Computed values

| Crystal | Space group | Case | Functional | Remark | Result |
|---|---|---|---|---|---|
| beta-ZrF4 (100) | - | ligand transfer F* + SiCl3(CH3) → Cl* + SiFCl2(CH3), which hands Cl to a top Zr atom (originally bonded to 6 F), cell area 1.54 nm² | rev-vdW-DF2//r2SCAN+rVV10 | r2SCAN+rVV10 missed its lab check on barriers | intrinsic activation energy (relative to the adsorbed reactant) 0.82 eV; TS energy relative to separated reactants 0.32 eV; energy barrier of the back reaction from the adsorbed products 0.80 eV; largest cumulative energy rise from any state to a later one on the reaction and desorption pathway 0.82 eV |
| AlClI2 adsorbate on D0₂₃-type ZrAl3(110), Al termination | - | - | optB88-vdW//rev-vdW-DF2 | the same calculation in rev-vdW-DF2 missed its lab check on binding energies; some starts fell apart, so it may be short-lived | harmonic-oscillator adsorption free energy at 10 Pa, 200 °C -1.11 eV; harmonic-oscillator adsorption free energy at 10 Pa, 300 °C -0.84 eV; harmonic-oscillator adsorption free energy at 10 Pa, 400 °C -0.57 eV |
| OH-terminated α-cristobalite SiO2(101) with 4.9 OH nm⁻² as single silanols | - | reaction O-WCl5* + H2O → O-WCl4(OH)* + HCl (co-reactant's ligand exchange; following O-H* + WCl6 → O-WCl5* + HCl; the grafted W is bonded to one O of the surface), simulation cell of area 1.63 nm² | HSE06-D3(BJ)//r2SCAN+rVV10 with a ωB97M-V cluster correction | r2SCAN+rVV10 missed its lab check on barriers | Ea (from the adsorbed state) 1.27 eV; ETS relative to the separated reactants 0.50 eV; back-reaction barrier from the surface-bound products 1.00 eV |
| zinc-blende InP | F-43m | In on P's site, charge -2, atom: In with 4 In at 2.61 to 2.62 Å, part of the defect | r2SCAN | - | ground-state partial charge on indium from Bader analysis -0.15 e; defect-induced change in the Bader charge on indium -0.97 e |
| amorphous indium zinc oxide with an atomic In:Zn ratio of 1:1 | - | In atom (with a share of the trapped electrons; neighbours O at 2.13, 2.18, 2.22, 2.25 and 2.62 Å; nearest metal Zn at 2.74 Å; 1.96 Å from the defect) at an O vacancy (charge 0; the missing O was bonded to 3 In and 1 Zn; nearest metals Zn at 1.6 Å, In at 2.0 Å, In at 2.0 Å, In at 2.9 Å and In at 3.1 Å) | r2SCAN | not checked against measurements; a learned potential made the glass; with the core hole its sign may differ | initial-state chemical shift of the In 1s binding energy from its mean in the defect-free film 0.44 eV; initial-state ΔBE(In 1s) vs. the same atom without the defect 0.34 eV |
| monoclinic ZrO2 | P21/c | (Si_Zr–Si_Zr) defect complex, charge +1, spin 1/2, about C1 symmetry, nucleus: Zr with 7 O at 2.05 to 2.26 Å, 2.21 Å from the atom with the most spin | PBEsol on HSE06 geometries | the isotropic part lacks core polarization | axial hyperfine parameter b of ⁹¹Zr (defined by A∥ = a + 2b) 0.48 MHz |
| amorphous form of Ga2O3 | - | O atom (neighbours Ga at 1.83 Å (which has 4 O), Ga at 2.01 Å (5 O), Ga at 2.10 Å (5 O); 2.22 Å from the defect) at an O vacancy (charge +2; the missing O was bonded to 3 Ga; nearest metals Ga at 1.8 Å, Ga at 2.5 Å, Ga at 2.5 Å, Ga at 2.5 Å and Ga at 3.1 Å) | r2SCAN ΔSCF | not checked against measurements; a learned potential made the glass; includes a lasting rearrangement of the glass; without the cell's charged background, about 0.2 eV higher per unit of positive charge | O 1s core-level binding energy shift relative to the O average in the defect-free film 0.08 eV |
| CH2C(CH2)NCHCH* → CH2C(CH2)N* + C2H2* on the Ni/Si-terminated NiSi(010) surface (b < a < c) | - | - | rev-vdW-DF2 | not checked against measurements | ΔE_rxn (species adsorbed separately) -0.18 eV |
| solid C7H20BNOSi (SMILES [BH3-][N+]1([Si](C)(C)C)CCOCC1) | - | molecular crystal, space group P21/c, 4 formula units per primitive cell | r2SCAN-D4//rev-vdW-DF2 | the same calculation in rev-vdW-DF2 missed its lab check on differences between like compounds; melting and decomposition are ignored | log10(p_vap/Pa) at 25 °C 0.0; log10(p_vap/Pa) at 75 °C 2.3; log10(p_vap/Pa) at 125 °C 4.0; log10(p_vap/Pa) at 175 °C 5.3; sublimation temperature T_sub at a vapour pressure of 1 mmHg 344 K |
| SiC | P63mc | recoiling C atom, 4H polytype, on one of the polytype's inequivalent sites, bonded to 4 Si, 192-atom cell at 0 K, kicked about 3° off [10-10], 59° from pointing at a bonded neighbour, on a line that passes 0.7 Å from the Si atom 3.5 Å ahead | r2SCAN molecular dynamics | - | peak kinetic energy of the most energetic secondary recoil for a primary recoil of 32.6 eV 7.7 eV; peak kinetic energy of the most energetic secondary recoil for a primary recoil of 35.7 eV 9.0 eV |
| amorphous SiO2 on (001) β-Ga2O3 | - | O atom (bonded to 4 Ga at 1.87 to 2.09 Å; 3.3 Å into the β-Ga2O3 from the interface) in a stack | r2SCAN ΔSCF on HSE06 geometries | atoms' shifts narrowly missed their lab check; one small model of the interface | O 1s CLS vs. the average BE in the β-Ga2O3 interior 0.38 eV |
| diamond (C) | - | (S_C–Si_C) defect complex, charge -1, spin 1/2, about Cs symmetry, nucleus: C with 3 C at 1.45 to 1.53 Å and 1 S at 1.72 Å, 2.98 Å from the atom with the most spin, mean of 2 alike | r2SCAN on HSE06 geometries | - | net spin within the atom's Voronoi cell 0.021 electrons |
| alpha-Al2O3 | R-3c | Li on Al's site, charge -1, spin 1/2, about C1 symmetry, nucleus: O with 4 Al at 1.87 to 2.01 Å, 2.49 Å from the atom with the most spin | r2SCAN on HSE06 geometries | in a test radical the isotropic part was over 25% off the all-electron value | isotropic hyperfine interaction with the oxygen-17 nucleus -22.0 MHz; anisotropic part b of the ¹⁷O hyperfine interaction (A∥ = a_iso + 2b) -22.5 MHz |
| zircon-type HfSiO4 | - | (P_Si–Ti_Hf) defect complex, charge -3, spin 1, about C1 symmetry, nucleus: Ti with 7 O at 2.10 to 2.44 Å, part of the defect and with the most spin | DD-PBE0 on HSE06 geometries | transition-metal guests' couplings missed their lab check; the orbital term is left out, and may be large | ⁴⁷Ti anisotropic hyperfine coupling b (A∥ = a + 2b) -4.73 MHz |
| the reaction SiF4* → SiF3* + F* on Si-terminated PtSi(011) (axes b < a < c) precovered with 10.1 Si per nm² | - | 1.58 nm² cell | harmonic transition-state theory on optB88-vdW//rev-vdW-DF2 | the same calculation in rev-vdW-DF2 missed its lab check on clean surfaces' barriers | log10 of the forward rate constant in s⁻¹ at 200 °C 3.3; log10 of the forward rate constant in s⁻¹ at 300 °C 4.7; log10 of the forward rate constant in s⁻¹ at 400 °C 5.7; lg(k_rev/s⁻¹) at 300 °C, site-normalised, unit coverages -1.1; log₁₀ of the surface reaction probability per collision from the gas phase at 300 °C -7.6 |
| N in fcc Rh (at the Σ5 (001) twist GB) | - | interstitial, 1.38 solute atoms/nm² | PBEsol + Landauer transport | the same calculation in r2SCAN missed its lab check on pure metals' clean boundaries; may not be converged | impurity-induced excess boundary resistance (resistance × area) 0.004 fΩ m² |